Calculated properties

With r2SCAN, we obtain for V3Fe (P4/mmm) an electric field gradient Vzz at Fe of -3.19 ×10²¹ V/m² and a Fe quadrupolar asymmetry parameter ηQ of 0.00.

Calculations on CaCl₉Rb₃Sn₂ (P3̄m1) with r2SCAN+rVV10 yield an electric field gradient Vzz at Ca of 0.088 ×10²¹ V/m², a Ca quadrupolar asymmetry parameter ηQ of 0.00, a magnitude of the Ca quadrupole coupling constant of 0.087 MHz, a max. NQR freq. (Ca) of 0.019 MHz, an electric field gradient Vzz at Sn of -0.114 ×10²¹ V/m² and a Sn quadrupolar asymmetry parameter ηQ of 0.00.

With r2SCAN, we obtain for Ba3CaGe2 (Ibam) an electric field gradient Vzz at Ca of -0.69 ×10²¹ V/m², a Ca quadrupolar asymmetry parameter ηQ of 0.08, a magnitude of the Ca quadrupole coupling constant of 0.681 MHz, a max. NQR freq. (Ca) of 0.146 MHz, an electric field gradient Vzz at Ge of 2.08 ×10²¹ V/m² and a Ge quadrupolar asymmetry parameter ηQ of 0.47.

With r2SCAN, we obtain for C₂Cr₄GaS (P6̄m2) an electric field gradient Vzz at S of 4.06 ×10²¹ V/m², a S quadrupolar asymmetry parameter ηQ of 0.00, a magnitude of the S quadrupole coupling constant of 6.82 MHz and a max. NQR freq. (S) of 3.41 MHz.

Calculations on Fe₂Pd (Fd3̄m) with r2SCAN yield an electric field gradient Vzz at Fe of -8.75 ×10²¹ V/m², a Fe quadrupolar asymmetry parameter ηQ of 0.00 and an electric field gradient Vzz at Pd of 0.00 ×10²¹ V/m².

Calculations on Cu₃HfSi₂ (C2/m) with r2SCAN yield an electric field gradient Vzz at Hf of 7.72 ×10²¹ V/m², a Hf quadrupolar asymmetry parameter ηQ of 0.34, a magnitude of the Hf quadrupole coupling constant of 629 MHz and a max. NQR freq. (Hf) of 133 MHz.

With r2SCAN, we obtain for HfNiP2 (P4/nmm) an electric field gradient Vzz at Hf of -2.53 ×10²¹ V/m², a Hf quadrupolar asymmetry parameter ηQ of 0.00, a magnitude of the Hf quadrupole coupling constant of 206 MHz, a max. NQR freq. (Hf) of 44.2 MHz, an electric field gradient Vzz at Ni of 3.08 ×10²¹ V/m² and a Ni quadrupolar asymmetry parameter ηQ of 0.00.

With r2SCAN, we obtain for CrHS₂ (Pnma) an electric field gradient Vzz at Cr of -0.56 ×10²¹ V/m², a Cr quadrupolar asymmetry parameter ηQ of 0.95, a magnitude of the Cr quadrupole coupling constant of 2.04 MHz, a max. NQR freq. (Cr) of 1.16 MHz, an electric field gradient Vzz at H of 1.71 ×10²¹ V/m² and a H quadrupolar asymmetry parameter ηQ of 0.04.

Calculations on Mn₄O₈Sn (C2/m) with r2SCAN+U yield an electric field gradient Vzz at Sn of 9.87 ×10²¹ V/m² and a Sn quadrupolar asymmetry parameter ηQ of 0.70.

Calculations on monoclinic MnO₆V₂ with r2SCAN+U yield an electric field gradient Vzz at Mn of -4.84 ×10²¹ V/m², a Mn quadrupolar asymmetry parameter ηQ of 0.96, a magnitude of the Mn quadrupole coupling constant of 38.6 MHz, a max. NQR freq. (Mn) of 10.3 MHz, an electric field gradient Vzz at V of 5.15 ×10²¹ V/m² and a V quadrupolar asymmetry parameter ηQ of 0.33.

Calculations on C₄H₅N₉Zn (P2₁/c) with r2SCAN+rVV10 yield an electric field gradient Vzz at Zn of 2.96 ×10²¹ V/m², a Zn quadrupolar asymmetry parameter ηQ of 0.37, a magnitude of the Zn quadrupole coupling constant of 8.73 MHz and a max. NQR freq. (Zn) of 2.55 MHz.

With r2SCAN+rVV10, we obtain for AlMnTe₄ (P2/m) an electric field gradient Vzz at Mn of -0.22 ×10²¹ V/m², a Mn quadrupolar asymmetry parameter ηQ of 0.90, a magnitude of the Mn quadrupole coupling constant of 1.73 MHz, a max. NQR freq. (Mn) of 0.466 MHz, an electric field gradient Vzz at Al of 0.17 ×10²¹ V/m² and an Al quadrupolar asymmetry parameter ηQ of 0.18.